Calculated properties

AlGaGe2S6 (P312, trigonal); HSE06+BSE; reflectance at 589 nm: 25.36 %; refractive index at 589 nm: 3.029
Sc6Zn6Sn2Si (C2/m, monoclinic); PBEsol; reflectance at 589 nm: 50.59 %; refractive index at 589 nm: 3.058; extinction coefficient at 589 nm: 2.879; refractive index at 193 nm: 1.042; extinction coefficient at 193 nm: 2.450
Rh4CuAg4 (Imm2, orthorhombic); PBEsol; reflectance at 589 nm: 68.51 %; refractive index at 589 nm: 2.619; extinction coefficient at 589 nm: 4.491; refractive index at 193 nm: 0.941; extinction coefficient at 193 nm: 1.581
Sc2GeO2 (I4/mmm); PBEsol; reflectance at 589 nm: 13.19 %; refractive index at 589 nm: 1.677; extinction coefficient at 589 nm: 0.748; refractive index at 193 nm: 1.417; extinction coefficient at 193 nm: 1.120
ordered Al1.5In0.5Cu (Fmm2, orthorhombic); r2SCAN; reflectance at 589 nm: 72.36 %; refractive index at 589 nm: 3.339; extinction coefficient at 589 nm: 5.431; refractive index at 193 nm: 0.521; extinction coefficient at 193 nm: 2.152
Y2AlIr3 (R-3m, rhombohedral); r2SCAN; reflectance at 589 nm: 51.84 %; refractive index at 589 nm: 3.315; extinction coefficient at 589 nm: 2.986; refractive index at 193 nm: 1.605; extinction coefficient at 193 nm: 1.843
HfTi2Ir2PdZnIn2 (Amm2); LDA; reflectance at 589 nm: 55.20 %; refractive index at 589 nm: 3.574; extinction coefficient at 589 nm: 3.316; refractive index at 193 nm: 1.357; extinction coefficient at 193 nm: 2.137
ordered In0.5Ga0.5Ag3 (P4/mmm, tetragonal); MS-PBEl; reflectance at 589 nm: 86.12 %; extinction coefficient at 589 nm: 4.209; refractive index at 193 nm: 1.103
Ca3Tl4Al2 (C2/m, monoclinic); PBEsol; reflectance at 589 nm: 63.96 %; refractive index at 589 nm: 2.895; extinction coefficient at 589 nm: 4.118; refractive index at 193 nm: 0.449; extinction coefficient at 193 nm: 1.741
ScNiCuSn (F-43m, cubic); PBEsol; reflectance at 589 nm: 48.29 %; extinction coefficient at 589 nm: 2.680; refractive index at 193 nm: 1.481; extinction coefficient at 193 nm: 2.510
MgPtO3 (R3c, rhombohedral), In replacing Mg, 1/8 substitution; r2SCAN (remark: doubtful: the moment doesn't fit the electron count, so bands are partly filled on this k-mesh); reflectance at 589 nm: 32.84 %; refractive index at 589 nm: 3.626; extinction coefficient at 589 nm: 0.444; refractive index at 193 nm: 1.204; extinction coefficient at 193 nm: 1.188
kesterite Cu2ZnGeS4 (I-4, tetragonal), Ga replacing Cu (site 1 of 2), 1/8 substitution; r2SCAN; reflectance at 589 nm: 24.69 %; refractive index at 589 nm: 2.799; refractive index at 193 nm: 2.644; extinction coefficient at 193 nm: 1.686
TaTiPtAl3 (P63mc, hexagonal); r2SCAN; reflectance at 589 nm: 53.03 %; refractive index at 589 nm: 3.508; extinction coefficient at 589 nm: 3.091; refractive index at 193 nm: 2.028; extinction coefficient at 193 nm: 2.661
Ta (Im-3m); SCAN; reflectance at 589 nm: 52.71 %; refractive index at 589 nm: 1.846; extinction coefficient at 589 nm: 2.741; refractive index at 193 nm: 1.399; extinction coefficient at 193 nm: 3.549; vs experimental value: refractive index = 2 (at 1600 nm, bulk)
BN (F-43m), F substituting for N, 1 in 16; r2SCAN; reflectance at 589 nm: 25.55 %; extinction coefficient at 589 nm: 1.219; refractive index at 193 nm: 2.188; extinction coefficient at 193 nm: 0.065
TaNb2Ge2 (P4/mbm, tetragonal); r2SCAN; reflectance at 589 nm: 55.05 %; refractive index at 589 nm: 3.078; refractive index at 193 nm: 2.700; extinction coefficient at 193 nm: 2.249
MgAs4 (P21/c, monoclinic); PBEsol; reflectance at 589 nm: 43.34 %; refractive index at 589 nm: 4.327; extinction coefficient at 589 nm: 1.473; refractive index at 193 nm: 1.258; extinction coefficient at 193 nm: 2.417
SrAs3 (C2/m, monoclinic); r2SCAN; reflectance at 589 nm: 38.09 %; refractive index at 589 nm: 3.962; extinction coefficient at 589 nm: 0.989; refractive index at 193 nm: 1.482; extinction coefficient at 193 nm: 2.195
stannite Cu2CdGeSe4 (I-42m); SCAN+rVV10; reflectance at 589 nm: 25.45 %; refractive index at 589 nm: 2.705; extinction coefficient at 589 nm: 0.887; refractive index at 193 nm: 2.110; extinction coefficient at 193 nm: 1.789
ordered Cs0.5Na2.5As (P3m1, trigonal); PBEsol; reflectance at 589 nm: 32.95 %; refractive index at 589 nm: 2.904; extinction coefficient at 589 nm: 1.444; refractive index at 193 nm: 0.744; extinction coefficient at 193 nm: 1.202
Zn2GeO4 (I-42d); HSE06; reflectance at 589 nm: 7.538 %; refractive index at 589 nm: 1.757; extinction coefficient at 589 nm: 0.000; refractive index at 193 nm: 1.887; extinction coefficient at 193 nm: 0.243; vs experimental value: Zn2GeO4 (R-3): refractive index = 1.769 (at 589 nm, middle principal value)
LiNbO3-type MgTiO3 (R3c, rhombohedral), W replacing Ti, 1/8 substitution; PBEsol; reflectance at 589 nm: 15.36 %; refractive index at 589 nm: 2.289; extinction coefficient at 589 nm: 0.001; refractive index at 193 nm: 2.268; extinction coefficient at 193 nm: 0.930
MoWTl2O8 (Immm, orthorhombic); PBEsol; reflectance at 589 nm: 15.81 %; refractive index at 589 nm: 2.170; extinction coefficient at 589 nm: 0.511; refractive index at 193 nm: 1.590; extinction coefficient at 193 nm: 1.096
SrIrO3 (P63mc, hexagonal); r2SCAN; reflectance at 589 nm: 11.38 %; refractive index at 589 nm: 2.017; extinction coefficient at 589 nm: 0.055; refractive index at 193 nm: 2.033; extinction coefficient at 193 nm: 1.581
Ag6GeSO8 (I41/amd, tetragonal); r2SCAN; reflectance at 589 nm: 18.57 %; refractive index at 589 nm: 2.468; extinction coefficient at 589 nm: 0.311; refractive index at 193 nm: 1.739; extinction coefficient at 193 nm: 0.686